First-principles data

In3AsSb2(100) surface (Imm2, no. 44), slab thickness = 6.9 Å by PBEsol+D3 → ionization potential 4.7 eV
GaInTe5(100) surface (I-4, no. 82), slab thickness = 11.9 Å by RPBE → ionization potential 5.3 eV
Ge2SiN4(010) surface (P2_1/m, no. 11), slab thickness = 7.6 Å by PBE → ionization potential 5.9 eV
ZnSn3O4 (Pmm2, no. 25), two-dimensional crystal, 2 monolayers by r²SCAN+D3(BJ) (remark: doubtful) → ionization potential 4.1 eV
cristobalite-like germanium diselenide(110) surface (I-42d, no. 122), slab thickness = 14.3 Å by LDA → ionization potential 6.3 eV
ZrBa2S4(100) surface (I4/mmm, no. 139), slab thickness = 12.3 Å by LDA → ionization potential 4.7 eV
BiSbSTe2 (R3m, no. 160), two-dimensional crystal, 1 monolayer by PBEsol+D3 (remark: doubtful) → ionization potential 5.1 eV
Ga2SeS (P-3m1, no. 164), two-dimensional crystal, 1 monolayer by HSE06@PBE (remark: doubtful) → ionization potential 6.7 eV
Zn3HgCdS5(11-20) surface (R3m, no. 160), slab thickness = 7.8 Å by PBEsol → ionization potential 6.0 eV
keatite (SiO2) (P43212), (001) surface, 9.1 Å film by PBEsol → ionization potential 7.9 eV; vs experiment: SiO2 (amorphous): ionisation energy 9.4 eV
BiSnSbTe4 (R3m, no. 160), two-dimensional crystal, 1 monolayer by HSE06 (remark: doubtful) → ionization potential 5.1 eV
yttrium(III) selenide (R-3m, no. 166), two-dimensional crystal, 2 monolayers by LDA → ionization potential 6.7 eV
tellurium-I(0001) surface, slab thickness = 6.0 Å by PBE → ionization potential 5.6 eV; vs experiment: Te (P3121): ionisation energy 4.9 eV (photoemission threshold)
Zn3HgS4(010) surface (Cm, no. 8), slab thickness = 3.9 Å by PBE → ionization potential 6.2 eV
CaLaAlO4 (I4mm), (100) surface, 5.6 Å film by r2SCAN → ionization potential 4.0 eV
H2CdO2 (P-3m1), sheet, 4 layers by LDA → ionization potential 4.4 eV
Al3Ga5Te4Se2S2, sheet by HSE06+D3(BJ) (remark: doubtful) → ionization potential 6.1 eV
Ga2TeSe, sheet by PBE (remark: doubtful) → ionization potential 5.2 eV
In2GaAs3 (I-4m2), (100) surface, 8.4 Å film by SCAN → ionization potential 5.1 eV
R8 Ge (R-3), (10-10) surface, 3.6 Å film, hydrogen-capped by PBEsol → ionization potential 5.4 eV
CSi7(11-20) surface (P3m1, no. 156), slab thickness = 9.1 Å by WC → ionization potential 4.8 eV
chalcopyrite silver gallium sulfide(110) surface, slab thickness = 6.1 Å by PW91 → ionization potential 6.0 eV
AuCoC2Se2(010) surface (Pc, no. 7), slab thickness = 5.6 Å by HSE06 → ionization potential 5.0 eV
Zr2MgO5(001) surface (Cmcm, no. 63), slab thickness = 15.6 Å by PW91 → ionization potential 5.4 eV